Simulation summary

r2SCAN gives the 10 O atoms (those within 4 Å of the defect) at an O vacancy (charge 0; the missing O was bonded to 3 In and 1 Zn; nearest metals In at 1.3 Å, In at 2.1 Å, Zn at 2.2 Å, In at 2.9 Å and Ga at 3.0 Å) in amorphous InGaZnO4 (remark: not checked against measurements; a learned potential made the glass) an initial-state contribution to the mean oxygen 1s binding-energy shift from the same atoms in the absence of the defect of 0.24 eV.